First-principles data

* ordered InAs₀.₅P₀.₅ [P4/mmm]: hybrid DFT (HSE06) density of states N(E) averaged over approximately EF ± 0.2 eV 0.427 states/eV per atom
* Sr₂Mn₄Si₃Ge [Amm2], at 2 GPa: DFT (r2SCAN) (remark: doubtful: the run may have ended in a false, metastable or unconverged electronic or spin state) density of states N(E) averaged over approximately EF ± 0.2 eV 0.530 states/eV per atom, degree of spin polarisation around EF -19.94 %, maximum atom-resolved spin moment 2.649 μ_B
* Ti₂CoCuAl₄ [R-3m], -1% equibiaxial strain in (11-20): DFT-PBEsol density of states N(E) averaged over approximately EF ± 0.2 eV 0.807 states/eV per atom, strain-induced change in total energy 1.519 meV per atom, average in-plane stress (tensile positive) -1.831 GPa
* Mg₂ScHg [I4/mmm]: r²SCAN+rVV10 density of states N(E) averaged over approximately EF ± 0.2 eV 0.367 states/eV per atom
* Sc₄AuCu₂Zn [R-3m]: rMS-RPBEl density of states N(E) averaged over approximately EF ± 0.2 eV 0.679 states/eV per atom
* MnPt₅Sb [P4/mmm]: DFT (LDA) density of states N(E) averaged over approximately EF ± 0.2 eV 0.452 states/eV per atom, degree of spin polarisation around EF 46.28 %, Hill shear modulus 81.10 GPa, polycrystalline Young's modulus (Hill) 216.8 GPa, elastic constant C11 304.3 GPa, elastic constant C12 185.3 GPa
* CuO [R3m]: DFT-PBEsol density of states N(E) averaged over approximately EF ± 0.2 eV 1.166 states/eV per atom
* Nb₅W₄ [I4/mmm]: BEEF-vdW density of states N(E) averaged over approximately EF ± 0.2 eV 0.795 states/eV per atom
* TaSn₂Se₆ [C2/m]: r²SCAN+D3(BJ) density of states N(E) averaged over approximately EF ± 0.2 eV 0.194 states/eV per atom
* CmO₂ [Fm-3m], -1% equibiaxial strain in (111): EV93 (remark: doubtful) density of states N(E) averaged over approximately EF ± 0.2 eV 0.663 states/eV per atom, average Fermi velocity 1.939 10⁵ m/s, degree of spin polarisation around EF 100 %
* ScPt₂Ga₇ [I4/mmm]: MS2 density of states N(E) averaged over approximately EF ± 0.2 eV 0.271 states/eV per atom
* ZrPt₃Ge₂Si₂ [Pm], lattice parameters set to ZrNi₃Ge₂Si₂ values: AM05 density of states N(E) averaged over approximately EF ± 0.2 eV 0.413 states/eV per atom
* ZrTiPd2 [P4/mmm], -0.5% biaxial strain in the (001) plane: MS-PBEl density of states N(E) averaged over approximately EF ± 0.2 eV 0.814 states/eV per atom, average Fermi velocity 4.112 10⁵ m/s, strain-induced change in total energy 0.520 meV per atom, average in-plane stress (tensile positive) -1.070 GPa
* NdNi₄Cu [Cmmm], +0.75% equibiaxial strain in (001): DFT-PBEsol (remark: doubtful: the run may have ended in a false, metastable or unconverged electronic or spin state) density of states N(E) averaged over approximately EF ± 0.2 eV 2.142 states/eV per atom, degree of spin polarisation around EF 71.28 %, strain-induced change in total energy -4.966 meV per atom
* La₂Ir₃CuTl₄ [P-4m2]: DFT (LDA) density of states N(E) averaged over approximately EF ± 0.2 eV 0.445 states/eV per atom
* Sc₂Rh₄CdAl [P4/mmm]: DFT (r2SCAN) density of states N(E) averaged over approximately EF ± 0.2 eV 0.309 states/eV per atom, Hill shear modulus 76.34 GPa, polycrystalline Young's modulus (Hill) 198.6 GPa, elastic constant C11 268.1 GPa, elastic constant C12 107.7 GPa, elastic constant C13 121.9 GPa